Calculated properties

Formula & Space group & System & Theory & Result & observed \\
\hline
Ga$_{4}$LaSr & #191 & - & DFT (r2SCAN) & crystal density 5.64 g/cm^3; formation energy with respect to competing phases -7 meV per atom; cohesive energy E$_{c}$ 3.56 eV/atom; density of states at the Fermi energy 0.27 per eV per atom & - \\
HfFeGe & P-62m & - & DFT (r2SCAN) & crystal density 10.93 g/cm^3; formation energy with respect to competing phases 20 meV per atom; cohesive energy E$_{c}$ 5.54 eV/atom; density of states at the Fermi energy 0.43 per eV per atom & - \\
BeCd$_{4}$Te$_{5}$ & #156 & - & r2SCAN+rVV10 & crystal density 5.66 g/cm^3; formation energy with respect to competing phases 62 meV per atom; cohesive energy E$_{c}$ 2.62 eV/atom & - \\
AlBaBO$_{4}$ & #8 & - & DFT (r2SCAN) & crystal density 4.19 g/cm^3; formation energy with respect to competing phases 30 meV per atom; cohesive energy E$_{c}$ 6.38 eV/atom & - \\
defect chalcopyrite HgIn2Te4 & I-4 & - & r2SCAN+rVV10 & crystal density 6.35 g/cm^3; formation energy with respect to competing phases -16 meV per atom; cohesive energy E$_{c}$ 2.67 eV/atom & density 6.3 g/cm³ (defect chalcopyrite (uncertain)) \\
La2PuO6 & Immm & - & DFT (r2SCAN) & crystal density 8.06 g/cm^3; formation energy with respect to competing phases 55 meV per atom; cohesive energy E$_{c}$ 6.44 eV/atom & - \\
Ga$_{4}$Pd$_{6}$Ra & #187 & - & DFT (r2SCAN) & crystal density 9.89 g/cm^3; formation energy with respect to competing phases 37 meV per atom; cohesive energy E$_{c}$ 4.04 eV/atom; density of states at the Fermi energy 0.42 per eV per atom & - \\
Ca4MgAl2Si3O14 & P1 & - & DFT (r2SCAN) & crystal density 3.00 g/cm^3; formation energy with respect to competing phases 36 meV per atom; cohesive energy E$_{c}$ 6.21 eV/atom & Ca4MgAl2Si3O14 (melilite, P-421m): density 2.95 g/cm³ \\
ZnCu$_{2}$SiSeS$_{3}$ & #7 & - & r2SCAN+rVV10 & crystal density 4.45 g/cm^3; formation energy with respect to competing phases 11 meV per atom; cohesive energy E$_{c}$ 3.95 eV/atom & - \\
GaAlSbAs & R3m & - & r2SCAN+rVV10 & crystal density 4.72 g/cm^3; formation energy with respect to competing phases 104 meV per atom; cohesive energy E$_{c}$ 3.46 eV/atom & - \\
cubic Y$_{2}$O$_{3}$ & #206 & - & r2SCAN+U+rVV10 & crystal density 5.06 g/cm^3; formation energy with respect to competing phases -544 meV per atom & density 5.03 g/cm³ (cubic, X-ray density) \\
Ag$_{2}$PdS & #63 & - & DFT (r2SCAN) & crystal density 8.44 g/cm^3; formation energy with respect to competing phases 40 meV per atom; cohesive energy E$_{c}$ 3.38 eV/atom; density of states at the Fermi energy 0.10 per eV per atom & - \\
Ag$_{2}$BaGeS$_{4}$ & #23 & no spin & r2SCAN+rVV10 & crystal density 4.93 g/cm^3; cohesive energy E$_{c}$ 4.04 eV/atom & Ag2BaGeS4 (tetragonal, I-42m): density 4.93 g/cm³ (calculated from X-ray cell) \\
Be$_{4}$AgCu & #216 & - & DFT (r2SCAN) & crystal density 5.84 g/cm^3; cohesive energy E$_{c}$ 3.70 eV/atom; density of states at the Fermi energy 0.136 per eV per atom & - \\
MgIn7Si4F24 & P-43m & - & PBE0 & crystal density 3.68 g/cm^3; formation energy with respect to competing phases 142 meV per atom & - \\
GaMgAgTe$_{3}$ & #21 & - & r2SCAN+rVV10 & crystal density 5.18 g/cm^3; formation energy with respect to competing phases 28 meV per atom; cohesive energy E$_{c}$ 3.10 eV/atom & - \\
Li2AgGa2 & R-3m & - & DFT (r2SCAN) & crystal density 5.70 g/cm^3; formation energy with respect to competing phases 51 meV per atom; cohesive energy E$_{c}$ 2.60 eV/atom; density of states at the Fermi energy 0.22 per eV per atom & - \\
NbSc$_{5}$N$_{6}$ & #12 & - & DFT (r2SCAN) & crystal density 4.99 g/cm^3; formation energy with respect to competing phases 23 meV per atom; cohesive energy E$_{c}$ 6.66 eV/atom; density of states at the Fermi energy 0.22 per eV per atom & - \\
RhAl$_{7}$Ag$_{8}$O$_{16}$ & #164 & - & r2SCANh & crystal density 6.57 g/cm^3; formation energy with respect to competing phases 2 meV per atom & - \\
YC$_{2}$O$_{6}$ & #15 & - & DFT (r2SCAN) & crystal density 3.52 g/cm^3; formation energy with respect to competing phases 126 meV per atom; cohesive energy E$_{c}$ 6.04 eV/atom; density of states at the Fermi energy 0.32 per eV per atom & - \\
La4GeTe3 & Cmmm & - & DFT (r2SCAN) & crystal density 6.23 g/cm^3; formation energy with respect to competing phases 2 meV per atom; cohesive energy E$_{c}$ 5.01 eV/atom; density of states at the Fermi energy 0.43 per eV per atom & - \\
Tl2V3O8 & P4bm & - & r2SCAN+U & crystal density 5.29 g/cm^3; formation energy with respect to competing phases -16 meV per atom & - \\
alpha-AgSbS$_{2}$ & #15 & - & r2SCAN+rVV10 & crystal density 5.25 g/cm^3; formation energy with respect to competing phases -4 meV per atom; cohesive energy E$_{c}$ 3.29 eV/atom & density 5.26 g/cm³ (miargyrite) \\
Cs$_{4}$SeBr$_{2}$ & #141 & - & r2SCAN+rVV10 & crystal density 3.82 g/cm^3; cohesive energy E$_{c}$ 2.93 eV/atom & - \\
In$_{2}$SbTe & #123 & - & r2SCAN+rVV10 & crystal density 6.98 g/cm^3; formation energy with respect to competing phases 67 meV per atom; cohesive energy E$_{c}$ 2.90 eV/atom; density of states at the Fermi energy 0.30 per eV per atom & - \\
Ru$_{3}$TiSi$_{2}$ & #123 & - & DFT (r2SCAN) & crystal density 8.65 g/cm^3; formation energy with respect to competing phases 130 meV per atom; cohesive energy E$_{c}$ 6.22 eV/atom; density of states at the Fermi energy 0.17 per eV per atom & - \\
InCdAg$_{2}$ & #25 & - & DFT (r2SCAN) & crystal density 9.48 g/cm^3; formation energy with respect to competing phases 18 meV per atom; cohesive energy E$_{c}$ 2.35 eV/atom; density of states at the Fermi energy 0.25 per eV per atom & - \\
ZrNBr & #59 & - & r2SCAN+rVV10 & crystal density 4.77 g/cm^3; formation energy with respect to competing phases 43 meV per atom; cohesive energy E$_{c}$ 5.99 eV/atom & - \\
Rh$_{9}$Er$_{2}$B$_{6}$ & #191 & - & DFT (r2SCAN) & crystal density 9.69 g/cm^3; formation energy with respect to competing phases -12 meV per atom; density of states at the Fermi energy 0.17 per eV per atom & - \\
AlAgP$_{2}$Se$_{6}$ & #5 & - & r2SCAN+rVV10 & crystal density 4.73 g/cm^3; formation energy with respect to competing phases -42 meV per atom; cohesive energy E$_{c}$ 3.40 eV/atom & - \\
BaAu4Al4 & I4/m & - & DFT (r2SCAN) & crystal density 9.05 g/cm^3; formation energy with respect to competing phases -1 meV per atom; cohesive energy E$_{c}$ 3.97 eV/atom; density of states at the Fermi energy 0.18 per eV per atom & - \\
Ti$_{3}$GeO$_{8}$ & #10 & - & DFT (r2SCAN) & crystal density 4.69 g/cm^3; formation energy with respect to competing phases 14 meV per atom; cohesive energy E$_{c}$ 6.30 eV/atom & - \\